DFT results

According to HSE, Ag on the Hf site (Ag$_\text{Hf}$) in m-HfO$_{2}$ (N↑ − N↓ equivalent to 1 μB at q = +2 and 0 μB at q = +1, higher-lying local minimum at q = +1) (remark: such values missed their lab check) has an effective phonon energy (charge +2, along the +2/+1 configuration coordinate) of 26 meV, a relaxation energy (charge +1, from the geometry of charge +2) of 1.15 eV, a Huang Rhys factor (charge +1, from the geometry of charge +2) of 33, an effective phonon energy (charge +1, along the +2/+1 configuration coordinate) of 30 meV and an emission width at 0 K (electron capture at charge +2) of 0.52 eV.

According to r²SCAN, an interstitial N atom (N$_\text{i}$) in monoclinic InGaZnO$_{4}$ (P2/m) (ordered cations, spin moment of 1 μB in the +2 charge state and 2 μB in the +1 charge state, with the +2 state in a metastable geometry) (remark: one charge is never the lowest (negative U); one charge would lose its carrier to a band; such values missed their lab check) has an effective phonon energy (charge +2, along the +2/+1 configuration coordinate) of 26 meV, a relaxation energy (charge +1, from the geometry of charge +2) of 1.78 eV, a Huang Rhys factor (charge +1, from the geometry of charge +2) of 51 and an effective phonon energy (charge +1, along the +2/+1 configuration coordinate) of 32 meV.